We ran HSE06 hybrid DFT on Cr_Ti in O₆₆.₆₇Ti₃₃.₃₃ glass (remark: this method failed its lab check; a learned potential made the glass) and found that its site-to-site standard deviation of the ε(+2/0) transition level relative to the valence band maximum is 0.14 eV and its site-to-site standard deviation of the ε(+2/-1) transition level relative to the valence band maximum is 0.08 eV.
We ran r2SCAN meta-GGA on the Mössbauer hyperfine parameters of 193Ir in IrSiZr in P6̄2m and found that its Ir Mössbauer ΔE_Q is -0.83 mm/s, its principal component of the electric field gradient at the iridium site is -5.32 ×10²¹ V/m² and its quadrupole asymmetry parameter for iridium is 0.30.
When F₆Hg₃U in P3̄1m is calculated with r²SCAN+rVV10, the daylight transmittance of a 10 nm film is 73 %.
We ran r²SCAN + spin-orbit coupling on TiMnB4 in P6/mmm and found that its orbital moment μ_L of Mn for spins parallel to the c axis is 0.012 Bohr magnetons and its μ_orb of Mn (spins ∥ a) is 0.003 Bohr magnetons.
When AgInZn₆ in Pmm2 is calculated with r2SCAN meta-GGA, the elastic constant C55 is 13.3 GPa.
When Nb_Ti in FeOCl-type BrNTi (at the chemical potentials of the host's decomposition phases) is calculated with r²SCAN+rVV10 with HSE06 band edges (remark: further charges may be stable), the midgap formation energy is -0.63 eV.
When InNbSSe in P3m1 is calculated with r2SCAN meta-GGA, the elastic constant C13 is 7.5 GPa, the elastic constant C33 is 105 GPa and the elastic constant C14 is -0.4 GPa.
When CsAg5Te3 in P42/mnm (on the r2SCAN+rVV10 structure) is calculated with G₀W₀@r²SCAN, the theoretical band gap E_g is 0.6 eV.